formula  space group  method  formation energy from the elements [eV atom⁻¹]  experiment
Zr8O15H2  Pmm2  DFT (r2SCAN)  -3.34  -
Rb2UO4  I4/mmm  r2SCAN+U  -2.93  formation enthalpy = -452 kcal/mol (298 K, solution-reaction calorimetry)
RhPd3SnTe  Pmn2_1  r2SCAN+rVV10  -0.38  -
CsNi3Ge3  P-3m1  r2SCAN+rVV10  -0.20  -
RbLi6(BO3)2F  Pnma  DFT (r2SCAN)  -2.47  -
Mn3Ga2C  P4_132  DFT (r2SCAN)  -0.15  -
Ti2Al2N  P-3m1  DFT-PBEsol  -0.97  -
CuHgAlTe3  C222  r2SCAN+rVV10  -0.31  -
AcSnGe  Cmcm  DFT (LDA)  -0.63  -
hexagonal Nb5Ge3  -  DFT (r2SCAN)  -0.48  -
Cs2TiP4O13  P-1  hybrid DFT (HSE06)  -2.49  -
AgScZr2Te6  P312  DFT (r2SCAN)  -1.00  -